Computed values

When monoclinic PtPdSe$_2$S$_2$ (P2$_1$/c, No. 14) is calculated with PET-MAD-S 1.6 (machine-learned potential) (remark: doubtful: it relaxed to a cell whose proportions differ from the given one's by over 8%), the E$_{form}$ is -0.35 eV atom⁻¹.

We ran CHGNet 0.3.0 (machine-learned potential) on cubic ordered Mg$_{0.25}$Cd$_{0.75}$O (Pm-3m, No. 221) and found that its mean atomic volume is 12.9 Å^3/atom.

We ran DFT (LDA) on trigonal Zn$_2$HgSeTe$_2$ (P3m1, No. 156) and found that its calculated E$_{LUMO}$ − E$_{HOMO}$ is 0.000 eV.

We ran PBEsol+D3(BJ) on the (110) surface plane of gold (t$_{film}$ = 7.2 Å) (remark: doubtful: it includes the strain energy of another functional's geometry) and found that its surface energy γ is 2.49 J/m^2. Experiment gives Au (Fm-3m) a mean surface energy of 1.41 J/m² (at melting point, in vacuum, zero creep).

When substitutional Si on the Sb site (next to 3 Al and 1 In) in monoclinic ordered In$_{0.8}$Al$_{0.2}$P$_{0.6}$Sb$_{0.4}$ (Cm, No. 8) (on 1 of 6 sublattice sites) is calculated with PET-OMAD-S (machine-learned potential), the ΔE$_{sub}$ is 0.99 eV.

When hexagonal Li$_3$Ag (P6$_3$/mmc, No. 194) is calculated with WC, the E$_{form}$ is -0.14 eV atom⁻¹.

We ran vdW-DF on a sheet of monoclinic SnSSe (Cm, No. 8) (thickness of 2 layers) and found that its calculated E$_g$^dir is 0.958 eV.

We ran revPBE on the (0001) surface plane of trigonal yttrium oxyfluoride (t$_{film}$ = 18.8 Å) (remark: doubtful: it includes the strain energy of another functional's geometry) and found that its surface energy γ is 0.72 J/m^2.

We ran PBE+D3(BJ) on a neutral Se-site vacancy (site 1 of 4) in trigonal ordered Hf$_{0.75}$Ti$_{0.25}$SSe (P3m1, No. 156) (48-atom host supercell, chemical potentials taken from the elemental phases) (remark: doubtful) and found that its energy of formation is 3.56 eV.

We ran LDA (VWN) on Ta3NbN4 (C2) (remark: doubtful: it includes the strain energy of another functional's geometry) and found that its mixing energy relative to NbN and TaN in the I41md structure is -2.330 meV atom⁻¹.

We ran HSE06@PBE on a sheet of monoclinic Bi$_3$SbTe$_6$ (Cm, No. 8) (layer number N = 1) and found that its calculated E$_g$^dir is 1.589 eV.

When a (10-10) film of ZnO (about 11 Å thick, with Cd for the outermost Zn) is calculated with HSE06@PBE, the CBM depth below vacuum is 4.53 eV.

When neutral interstitial C in α-zirconium monosilicide (Pnma, No. 62) (32-site supercell) is calculated with DFT-PBE, the largest displacement of a host atom is 0.200 Å.

We ran MEAM (force field) on monoclinic CoCu$_3$ (C2/c, No. 15) (remark: without LO-TO splitting) and found that its highest phonon wavenumber at q = 0 (without LO–TO splitting) is 245 cm^-1.

We ran DFT-PBEsol on the (110) surface plane of gallium(III) arsenide (t$_{film}$ = 6.1 Å) (remark: doubtful: it includes the strain energy of another functional's geometry) and found that its surface energy γ is 0.75 J/m^2. Measurements on it find a surface energy of 0.73 J/m² (single crystal, (110) face, indentation bend fracture).

When rutile stannic oxide is calculated with RPBE, the E$_{form}$ is -1.31 eV atom⁻¹. In the lab, it shows a formation enthalpy of -577.6 kJ/mol (298 K).

When the (10-10) surface plane of 4H-silicon carbide (H-terminated 10.7 Å slab) is calculated with PBE+D3(BJ), the CBM depth below vacuum is 2.43 eV.

When a neutral W-site vacancy in hexagonal W$_2$MoN$_3$ (P-6m2, No. 187) (24-atom supercell at +2% equibiaxial strain parallel to (0001), pure elements as reservoirs) is calculated with DFT-PBEsol, the energy of formation is -1.16 eV.

We ran DFT-PBE on the (010) surface plane of orthorhombic InGa$_2$As$_3$ (Imm2, No. 44) (t$_{film}$ = 18.7 Å) and found that its CBM depth below vacuum is 4.41 eV.

When monoclinic W$_2$MoS$_3$Se$_3$ (Cm, No. 8) is calculated with HSE06@PBE, the calculated E$_g$^dir is 2.129 eV.

We ran DFT-PBEsol on a neutral Ti-site vacancy (site 1 of 2) in tetragonal ordered Ba$_{0.5}$Sr$_{0.5}$TiO$_3$ (P4mm, No. 99) (30-atom host supercell, chemical potentials taken from the elemental phases) and found that its energy of formation is 14.96 eV.

We ran DFT-PBEsol on a neutral Co-site vacancy in a sheet of CoCrS$_2$Br$_2$ (36-site supercell) and found that its average DOS within approximately ±0.4 eV of the Fermi level is 0.393 states/eV per atom, its electron spin polarization in an energy window around E$_F$ is 34.06 % and its largest single-site spin moment (m$_{max}$) is 2.498 μ_B.

We ran BLYP on the (001) surface plane of B20 manganese monosilicide (t$_{film}$ = 4.5 Å) (remark: doubtful: it includes the strain energy of another functional's geometry) and found that its surface energy γ is 1.40 J/m^2.

We ran PET-MAD-S 1.6 (machine-learned potential) on the (11-20) surface plane of trigonal MgZn$_2$Te$_3$ (P3m1, No. 156) (t$_{film}$ = 8.7 Å) and found that its surface energy γ is 0.34 J/m^2.